Calculated properties

We ran PBE0-D3(BJ) on gaseous Ag(hfac)(NH3) (hfac: hexafluoroacetylacetonato) and found that its shortest Ag-O distance (centre to ligand) is 2.149 Å, its longest Ag-O distance (centre to ligand) is 2.353 Å, its Ag-N distance (centre to ligand) is 2.179 Å, its intrinsic atomic orbital charge on the central Ag is 0.66 e and its Bader charge on the central Ag is 0.63 e.
When the homogeneous gas reaction InF3 + SiCl2 → In(SiCl2F)F2 (bond insertion) is calculated with ωB97X-D3(BJ), the In-F distance (broken bond, in the product) is 3.40 Å, the In-F Mayer bond order (broken bond, in the product) is 0.00, the In-Si distance (new bond in the product) is 2.51 Å, the In-Si Mayer bond order (new bond in the product) is 0.90, the Si-F distance (new bond in the product) is 1.59 Å and the Si-F Mayer bond order (new bond in the product) is 1.18.
When a C atom (bonded to H, 2 C and Y; C-C 1.41 to 1.42 Å, C-Y 2.65 Å; one of 6 alike) of gaseous tris(methylcyclopentadienyl)yttrium (Y(MeCp)3) (free gas-phase molecule) is calculated with r2SCAN on r2SCAN+rVV10 geometries, the Bader charge of C (ground state) is -0.25 e, the Bader charge of C (with the core hole, counting its charge) is -1.28 e and the range of the initial-state C 1s shifts over the like atoms (highest less lowest) is 0.06 eV.
We ran r2SCAN+rVV10//rev-vdW-DF2 on the fragmentation of surface-bound SiIN(CH3)2 into surface-bound N(CH3)2 and SiI on the Si-terminated (021) plane of C49-type TiSi2 (a shortest, b longest) (remark: not checked against measurements) and found that its reaction energy (each species adsorbed separately) is -0.46 eV.
We ran r2SCAN on the arsenic-gallium pair (As_Si–Ga_Si) in silicon (charge state 0) (remark: such values missed their lab check; one k-point can split like atoms by about 0.3 eV; the frozen core may make Si's shifts 10 to 20% too large) and found that its initial-state Si 2p binding-energy shift from the perfect crystal (mean over 3 atoms 3.0 Å from the defect's centre, the lower in value of 2 sorts there) is -0.37 eV, its initial-state Si 2p binding-energy shift from the perfect crystal (mean over 2 atoms 3.0 Å from the defect's centre, the higher in value of 2 sorts there) is 0.48 eV, its initial-state Si 2p binding-energy shift from the perfect crystal (one atom 3.1 Å from the defect's centre) is 0.47 eV, its initial-state Si 2p binding-energy shift from the perfect crystal (mean over 5 atoms 4.0 Å from the defect's centre) is 0.07 eV and its initial-state Si 2p binding-energy shift from the perfect crystal (mean over 3 atoms 4.8 Å from the defect's centre) is -0.09 eV.
We ran PBEsol ΔSCF on r2SCAN+rVV10 geometries on a C atom (in CH3O3S; bonded to 3 H and S) of reacted MeSO3H (split into CH3O3S (on Hf) and H (on O)) on amorphous HfO2 surface at a coverage of 6.7 OH per nm² (adsorbed at an areal density of 0.84/nm²) (remark: its lab check passed, but had no case like this; one small patch, and a learned potential made the glass; other products may be lower) and found that its core-level C 1s binding energy (from the vacuum level of the adsorbate-free surface, calibrated to one measured line) is 290.31 eV.
When the gas-phase reaction SiH3(NHtBu) → SiH3 + NHtBu is calculated with r2SCAN-D4//PBE0-D3(BJ) (remark: not checked against measurements), the bond dissociation enthalpy at 298 K is 370.1 kJ/mol.
We ran ωB97M-V//ωB97X-D3(BJ) on the gas-phase dissociative electron attachment e⁻ + W(CO)4(NH3) → W(CO)3(NH3)⁻ + CO (remark: not checked against measurements) and found that its thermochemical threshold energy at 0 K is 0.86 eV.
When the etch step (*Ge)2(*GeCl)GeCl + MeOH(g) → (*Ge)2(*GeCl)Ge(OCH3) + HCl(g) (MeOH replacing Cl) on Ge(100)-2×1 with the dangling bond of every dimer atom saturated by one Cl (periodic slab with a lateral area of 1.28 nm²) is calculated with RPBE//r2SCAN+rVV10 (remark: not checked against measurements), the adsorption energy before reaction (negative if bound) is 0.39 eV, the reaction energy (from the separated reactants to the separated products) is 0.57 eV, the reaction energy (from the separated reactants to the adsorbed products, before desorption) is 0.68 eV and the desorption energy of the gaseous product is -0.10 eV.
When S at a vacancy trap on the Ir sublattice of AlIr (Pm-3m, #221) (8 Al and 1 Ir around the S atom, energy to form the vacancy counted, S2 gas as the S source, removed Ir placed in a pure Ir reservoir) is calculated with RPBE on rescaled r2SCAN geometries (remark: not checked against measurements; the real crystal is probably full of vacancies, unlike this ideal one), the solution energy (without zero-point energy) is 2.94 eV and the solution energy (with zero-point energy from r2SCAN) is 2.96 eV.
We ran ωB97X-D3(BJ) on gaseous Rh(acac)3 (name: tris(acetylacetonato)rhodium) and found that its zero-point energy is 9.364 eV.
When a Ga atom (bonded to 5 O; 3.78 Å from the defect) at interstitial H (charge -1; as a hydroxyl; nearest metals Ga at 2.4 Å, Ga at 2.5 Å, In at 2.6 Å, Ga at 2.7 Å and In at 2.9 Å) in amorphous In-Ga-Zn oxide (In:Ga:Zn = 1:4:1) is calculated with r2SCAN (remark: not checked against measurements; a learned potential made the glass; metals trap two of the electrons, and in HSE06 such forms are almost never as stable as charge +1; includes a lasting rearrangement of the glass; without the cell's charged background, about 0.2 eV higher per unit of positive charge; with the core hole its sign may differ), the initial-state Ga 1s binding-energy shift (relative to its element's mean in the defect-free film) is -0.35 eV and the initial-state Ga 1s binding-energy shift (relative to the same atom without the defect) is -0.31 eV.
When the reaction [C5H14NSi]* + AlEt3 → Et* + [C5H14NSi]AlEt2* (AlEt3 = triethylaluminium) at a full inhibitor layer of (dimethylamino)trimethylsilane (bound by SiMe3(NMe2) → SiC5H14N* + ½ H2; 2.0 per nm²) on bare W(110) (1.48 nm² cell, gas at 10 Pa) is calculated with transition-state theory on r2SCAN+rVV10 (remark: not checked against measurements; the product can fall back, so it assumes a further step that takes 1 s; with estimated vibrations), the log10 of the net rate per site in s⁻¹, ignoring competing reactions (150 °C) is -18.3, the log10 of the net rate per site in s⁻¹, ignoring competing reactions (250 °C) is -16.6 and the log10 of the net rate per site in s⁻¹, ignoring competing reactions (350 °C) is -16.4.
When the splitting of an adsorbed O2 molecule into 2 O adatoms on O-precovered Ru(0001), initial O coverage 5.9 nm⁻² (simulation cell of 1.02 nm² in the surface plane) is calculated with r2SCAN+rVV10//rev-vdW-DF2 (remark: not checked against measurements), the reaction energy (each species adsorbed separately) is -3.01 eV.
We ran r2SCAN-D4//PBE0-D3(BJ) on the gas-phase reaction SeH(NEtMe) → SeH2 + MeN=CHMe (remark: not checked against measurements) and found that its reaction enthalpy at 298 K is 0.0 kJ/mol.
We ran LDA on r2SCAN geometries on slip by 1/3[-12-10] on (10-10) in Os (P63/mmc) (under 3% tensile strain along the plane's normal, counting the work against that constant stress) (remark: not checked against measurements; the true top may lie between two points) and found that its unstable stacking fault energy (also relaxed sideways) is 1144 mJ/m².